Compound & System & Functional & Remark & C 1s core ionization energy (relative to the vacuum level of the surface with no adsorbate, calibrated using one experimental peak) [eV] \\
\hline
bare monoclinic-phase HfO2 (-111) substrate & C atom (in C9H21O3Ti; bonded to 3 H and C; one of 6 alike) of the adsorbed product of the step Ti(OiPr)4 → Ti(OiPr)3* + OiPr*, coverage 0.76 per nm² & PBEsol ΔSCF on r²SCAN+rVV10 geometries & its lab check passed, but had no case like this; the product may have lower forms & 290.17 \\
hydroxylated anatase TiO2(001) at a terminal OH coverage of 4.7 nm⁻² & C atom (in C7H18NSi, which has no bond to the surface; bonded to 2 H, N and C; one of 2 alike) of reacted trimethyl(pyrrolidino)silane (turned into C7H18NSi (with H from the slab, with no bond to the surface)), coverage 0.78 per nm² & HSE06 ΔSCF on r²SCAN+rVV10 geometries & its lab check passed, but had no case like this; the real surface's full reconstruction is left out; other products may be lower & 292.09 \\
α-cristobalite SiO2(101) with 4.9 single silanols per nm² & C atom (in a molecule with no bond to the surface; bonded to H, 2 C and Zr; one of 5 alike) of intact adsorbed ZrCp(NMe2)3, coverage 0.61 per nm² & r²SCAN ΔSCF on r²SCAN+rVV10 geometries & its lab check passed, but had no case like this; at best metastable, as a reacted form is lower & 290.26 \\
pristine (1-102) facet of α-phase Al2O3 & C atom (bonded to 2 C and N) of intact adsorbed aniline, coverage 0.82 per nm² & PBEsol ΔSCF on r²SCAN+rVV10 geometries & - & 291.55 \\